DFT results

* Mo₂S₃Se (Pmc2₁), 2D sheet, 1 layer: HSE06+D3 (remark: doubtful) E_vac − E_CBM 4.1 eV
* SrMgSe₂ (R3̄m), (101̄0) face, 9.5 Å film: DFT-LDA (remark: doubtful: it includes the strain energy of another functional's geometry) E_surf 0.8 J/m^2
* ZrNi₄Ga (F4̄3m): HISS average DOS within approximately ±0.4 eV of the Fermi level 0.541 states/eV per atom
* B11 TiAg, (101) face, 8.1 Å film: HSE06 hybrid DFT calculated bandgap energy 0.0 eV
* Pu₂Pd₂In (P4/mbm), (101) face, 3.5 Å film: DFT (PBEsol) (remark: not the ground state) magnetization M 2.4 μB/atom
* C15 TaV2 (Fd-3m), Pt substituting for V, 1 in 16: r2SCAN meta-GGA a-axis length 7.115 Å, mean distance between the dopant and its 6 nearest neighbours 2.559 Å, per-atom volume change ΔV/V_0 0.545 %
* Ru₂O₅ (C2/c), C atom occupying an O lattice site (site 3 of 3), 1 in 20: mBEEF (remark: doubtful: it includes the strain energy of another functional's geometry) substitution energy E_sub 4.6 eV
* Ti₃Pd₃Si₂Ge (P6̄): r2SCAN meta-GGA volume per atom 15 Å³ per atom
* LaRhPdP₂ (P4/nmm): HSE06 hybrid DFT (remark: doubtful: it includes the strain energy of another functional's geometry) ΔE_f -1.3 eV atom⁻¹
* tetragonal SrTiO₃ (I4/mcm), Y atom occupying a Sr lattice site, 1 in 8: HSE06 hybrid DFT (remark: doubtful) total spin magnetic moment of the cell 0.500 μ_B, max. atomic spin moment m_s 0.054 μ_B
* Ti₃Pt₂Ga (P4/mmm), neutral Ga-site vacancy, 24-atom cell, from the pure elements: r2SCAN meta-GGA formation energy 2.8 eV
* Ca₆MgGa (C2/m): HSE06 hybrid DFT average DOS within approximately ±0.4 eV of the Fermi level 0.631 states/eV per atom
* CdSiSb2 (I-42d), (110) surface, 4.5 Å film: PET-OMat-S+D3(BJ) (machine-learned potential) E_surf 0.5 J/m^2
* Zr₂Ga (I4/mcm): MACE-MPA-0 (machine-learned potential) C44 57.66 GPa, Poisson's ratio (Hill) 0.307, v_L (polycrystal) 4.544 km/s, polycrystalline shear wave velocity 2.398 km/s, Debye temperature from elastic wave velocities 292.4 K
* Ag₄Cu₃ (I4mm), (100) face, 4.2 Å film: HISS average DOS within approximately ±0.2 eV of the Fermi level 0.239 states/eV per atom
* TaWN (P4/nmm), (100) face, 7.7 Å film: HSE06 hybrid DFT electron work function 3.9 eV
* InSbSSe₂ (P3m1), 2D sheet, 1 layer: revTPSS (remark: doubtful) ionization potential 5.4 eV
* NaAgZnCdIn2S6 (Pm): PET-MAD-S 1.6 (machine-learned potential) polycrystalline shear wave velocity 1.834 km/s, Debye temperature from elastic wave velocities 212.2 K
* FePt₂Ni (I4̄m2): AM05 magnetization M 1.1 μB/atom
* Nb₂IrCo₃ (P6₃/mmc), (101̄0) face, 8.2 Å film: HSE12s (remark: doubtful: it includes the strain energy of another functional's geometry) E_surf 2.7 J/m^2
* HfZr₂Se₃Te₃ (P3m1), neutral Te-site vacancy (site 2 of 3), 36-atom cell, from the pure elements: MS1 (remark: doubtful: it includes the strain energy of another functional's geometry) formation energy 2.7 eV
* YNi₂Al₂ (I4/mmm), (100) face, 8.1 Å film: optPBE-vdW electron work function 4.2 eV
* Sr₂CaAu₄Ga₃ (P4̄m2), neutral native Ca interstitial, 30-atom cell, from the pure elements: SevenNet-l3i5 (machine-learned potential) formation energy 0.5 eV
* Cu₂I₄BrCl (Pm): DFT-LDA volume per atom 27 Å³ per atom
* In₂Ga₂PAs₃ (P1), Sn atom occupying an In lattice site (site 1 of 4), 1 in 8: WC calculated ε(lowest unoccupied) − ε(highest occupied) 0.000 eV
* BaNbAs (P4/nmm), neutral As-site vacancy, 48-atom cell: r2SCAN meta-GGA average DOS within approximately ±0.4 eV of the Fermi level 0.476 states/eV per atom
* GdCoSi₃ (I4mm), (100) face, 8.1 Å film: DFT (PBEsol) electron work function 4.2 eV
* AsS₂, 2D sheet: DFT-LDA ionization potential 5.7 eV
* Hf₂Au₃ (I4/mmm), (110) face, 7.3 Å film: HSE06 hybrid DFT average DOS within approximately ±0.2 eV of the Fermi level 0.546 states/eV per atom
* CoCuIn (Cmcm): HSE12s average DOS within approximately ±0.4 eV of the Fermi level 0.272 states/eV per atom, max. atomic spin moment m_s 2.030 μ_B
* Nb₅Si₃ (Fmmm), Li atom occupying a Si lattice site (site 2 of 3), 1 in 12: HISS average DOS within approximately ±0.4 eV of the Fermi level 0.236 states/eV per atom
* TiMo2S3Se3 (Cm): rVV10 average DOS within approximately ±0.4 eV of the Fermi level 0.439 states/eV per atom